Simulation summary

When a surface N atom (bonded to H and Si, and to Hf of the adsorbate; accepting an H bond from N; 0.1 Å above the adsorbate-free surface's top heavy atom) beside the adsorbed product of the step N-H* + Hf(NEt2)4 → N-Hf(NEt2)3* + HNEt2 on β-Si3N4 (0001) with surface densities of 6.0 nm⁻² for NH2 and 6.0 nm⁻² for NH (0.67 nm⁻² coverage) is calculated with r2SCAN+rVV10 (remark: the product may have lower forms), the bond length N-H is 1.01 Å, the bond length N-Si is 1.71 Å, the bond length N-Hf (to the adsorbate) is 2.12 Å and the hydrogen-bond length from H to its acceptor (accepted from N) is 2.24 Å.

We ran r2SCAN+rVV10 on an N atom (in C11H24N3Zr; bonded to H, 2 C and Zr; donating an H bond to O) of reacted ZrCp(NMe2)3 (turned into C11H24N3Zr (with H from the slab, on O)) on SiO2 (amorphous, 4.1 surface OH per nm²) (0.69 nm⁻² coverage) (remark: one small patch, and a learned potential made the glass; the surface is metastable, as it has a lower form; other products may be lower) and found that its bond length N-H is 1.02 Å, its bond length N-C is 1.47 Å, its bond length N-Zr is 2.58 Å, its hydrogen-bond length from H to its acceptor (donated to O) is 2.14 Å and its height above the adsorbate-free surface's top heavy atom is 0.5 Å.

When an N atom (bonded to H and 2 Si) of intact adsorbed SiMe3(NHSiMe3) on clean (001)-oriented C54 TiSi2 surface (0.64 nm⁻² coverage) is calculated with r2SCAN+rVV10 (remark: the thin slab distorts; the surface is metastable, as it has a lower form; a bond of the surface opens), the bond length N-H is 1.02 Å, the bond length N-Si is 1.73 Å and the height above the adsorbate-free surface's top heavy atom is 4.2 Å.

We ran r2SCAN+rVV10 on an N atom (bonded to H and 2 C) of intact adsorbed imidazole on bare TiN(100) (coverage 0.86 per nm²) and found that its bond length N-H is 1.00 Å, its shortest bond length N-C is 1.35 Å, its longest bond length N-C is 1.37 Å and its height above the adsorbate-free surface's top heavy atom is 4.3 Å.

We ran r2SCAN+rVV10 on a surface N atom (bonded to 2 H and Al, and to Al of the adsorbate; donating 2 H bonds to N; level with the adsorbate-free surface's top heavy atom) beside the adsorbed product of the step N-H* + AlMe2(OiPr) → N-AlMe(OiPr)* + CH4 on AlN(10-10), with one NH2 on each top Al and one H on each top N (coverage 1.08 per nm²) (remark: the product may have lower forms) and found that its bond length N-H is 1.02 Å, its bond length N-Al is 1.88 Å, its bond length N-Al (to the adsorbate) is 1.94 Å and its shortest hydrogen-bond length from H to its acceptor (donated to N) is 2.15 Å.

When an N atom (in C10H31N5Ta; bonded to H, 2 C and Ta; donating an H bond to O) of reacted Ta(NMe2)5 (turned into C10H31N5Ta (with H from the slab, on O)) on Al2O3 (amorphous, 7.2 surface OH per nm²) (0.45 nm⁻² coverage) is calculated with r2SCAN+rVV10 (remark: one small patch, and a learned potential made the glass; the surface is metastable, as it has a lower form; other products may be lower), the bond length N-H is 1.03 Å, the bond length N-C is 1.48 Å, the bond length N-Ta is 2.32 Å, the hydrogen-bond length from H to its acceptor (donated to O) is 1.89 Å and the height above the adsorbate-free surface's top heavy atom is 0.8 Å.